Computed values

| Crystal | Space group | Method | Computed least direct gap [eV] |
|---|---|---|---|
| Ba3GaN3 | Cmcm, No. 63 | hybrid DFT (HSE06) | 1.57 |